DFT results

formula; case; theory; remark; result
wz-AlN:Mg,Ge with 4.17% Mg and 4.17% Ge as percentages of all cation sites; stress-free, one quasi-random Al44Mg2Ge2N48 cell, single domain; DFT-PBEsol; the same calculation in r2SCAN+rVV10 missed its lab check; "piezoelectric constant d33 6.0 pm/V; piezoelectric constant d31 -2.5 pm/V; piezoelectric constant d15 -3.2 pm/V; piezoelectric constant d33,f of a clamped film (along c) 4.50 pm/V"
wurtzite GaN with Li on 2.08% of the cation sites and Zr on 4.17% of the cation sites; stress-free, one quasi-random Ga45Zr2LiN48 cell, single domain; r²SCAN+rVV10; this method missed its lab check; "piezoelectric constant d33 3.7 pm/V; piezoelectric constant d31 -1.8 pm/V; piezoelectric constant d15 -3.4 pm/V; piezoelectric constant d33,f of a clamped film (along c) 2.66 pm/V"
HfO2 in the polar orthorhombic Pca2_1 structure with Mo replacing 6.25% of the cations and 3.12% of the cation sites left empty for charge compensation; stress-free, one quasi-random Hf29Mo2O64 cell, single domain, axis 1 the long one and 3 along the polarization as counted from fluorite; DFT-HSE06; not checked against measurements; "piezoelectric constant d33 -2.9 pm/V; piezoelectric constant d31 -13.0 pm/V; piezoelectric constant d32 -3.5 pm/V; piezoelectric constant d15 -7.5 pm/V; piezoelectric constant d24 2.6 pm/V; piezoelectric constant d33,f of a clamped film (along c) -6.06 pm/V"
polar orthorhombic (Pca21) HfO2 with In on 18.8% of the cation sites and compensating vacancies on 4.69% of the O sites; stress-free, one quasi-random Hf26In6O61 cell, single domain, axis 1 the long one and 3 along the polarization as counted from fluorite; DFT (LDA); "not checked against measurements; the polar phase is strongly distorted; functionals disagree widely"; "piezoelectric constant d33 1.5 pm/V; piezoelectric constant d33,f of a clamped film (along c) 2.24 pm/V"
w-BeO:Mg with Mg at 25% of cation sites; stress-free, one quasi-random Be36Mg12O48 cell, single domain; DFT-PBEsol; not checked against measurements; "piezoelectric constant d33 6.7 pm/V; piezoelectric constant d31 -3.0 pm/V; piezoelectric constant d15 -2.3 pm/V; piezoelectric constant d33,f of a clamped film (along c) 4.42 pm/V"
w-Al0.83Sc0.17N:Lu with Lu at 16.7% of cation sites; stress-free, one quasi-random Al32Sc8Lu8N48 cell, single domain; r²SCAN+rVV10; this method missed its lab check; "piezoelectric constant d33 18.6 pm/V; piezoelectric constant d31 -7.1 pm/V; piezoelectric constant d15 -3.0 pm/V; piezoelectric constant d33,f of a clamped film (along c) 10.22 pm/V"
wz-Al0.75Sc0.25N:Zn,Hf with 4.17% Zn and 4.17% Hf as percentages of all cation sites; stress-free, one quasi-random Al32Sc12Hf2Zn2N48 cell, single domain; DFT (LDA); the same calculation in r2SCAN+rVV10 missed its lab check; "piezoelectric constant d33 24.1 pm/V; piezoelectric constant d31 -8.9 pm/V; piezoelectric constant d15 -3.2 pm/V; piezoelectric constant d33,f of a clamped film (along c) 12.47 pm/V"
polar orthorhombic (Pca2_1) HfO2, Y on 6.25% of cation sites, Si on 3.12% of cation sites, compensating O vacancies on 1.56% of O sites; stress-free, one quasi-random Hf29Y2SiO63 cell, single domain, axis 1 the long one and 3 along the polarization as counted from fluorite; DFT-r2SCAN; not checked against measurements; "piezoelectric constant d33 -0.9 pm/V; piezoelectric constant d31 -2.4 pm/V; piezoelectric constant d32 -1.5 pm/V; piezoelectric constant d15 -0.5 pm/V; piezoelectric constant d24 8.5 pm/V; piezoelectric constant d33,f of a clamped film (along c) -2.04 pm/V"
wz-AlN:In,Gd with 16.7% In and 16.7% Gd as percentages of all cation sites; stress-free, one quasi-random Al32In8Gd8N48 cell, single domain; DFT-HSE06; the same calculation in r2SCAN+rVV10 missed its lab check; "piezoelectric constant d33 8.4 pm/V; piezoelectric constant d31 -3.8 pm/V; piezoelectric constant d15 -5.0 pm/V; piezoelectric constant d33,f of a clamped film (along c) 5.40 pm/V"
wurtzite AlN with Mg on 2.08% of the cation sites and O on 2.08% of the anion sites; stress-free, one quasi-random Al47MgN47O cell, single domain; DFT-PBEsol; the same calculation in r2SCAN+rVV10 missed its lab check; "piezoelectric constant d33 6.3 pm/V; piezoelectric constant d31 -2.6 pm/V; piezoelectric constant d15 -3.2 pm/V; piezoelectric constant d33,f of a clamped film (along c) 4.67 pm/V"
polar orthorhombic (Pca21) Hf0.5Zr0.5O2 with Cd on 9.38% of the cation sites and compensating vacancies on 4.69% of the O sites; stress-free, one quasi-random Zr15Hf14Cd3O61 cell, single domain, axis 1 the long one and 3 along the polarization as counted from fluorite; DFT-PBEsol; "not checked against measurements; the polar phase is strongly distorted; a more distorted form of the stress-free polar phase is lower; functionals disagree widely"; "piezoelectric constant d33 -1.5 pm/V; piezoelectric constant d33,f of a clamped film (along c) -1.17 pm/V"
Ce-substituted Pca2₁ HfO2, 12.5% of cation sites; stress-free, one quasi-random Hf28Ce4O64 cell, single domain, axis 1 the long one and 3 along the polarization as counted from fluorite; DFT-r2SCAN; not checked against measurements; "piezoelectric constant d33 -2.1 pm/V; piezoelectric constant d31 -3.8 pm/V; piezoelectric constant d32 -1.4 pm/V; piezoelectric constant d15 -3.0 pm/V; piezoelectric constant d24 7.0 pm/V; piezoelectric constant d33,f of a clamped film (along c) -3.66 pm/V"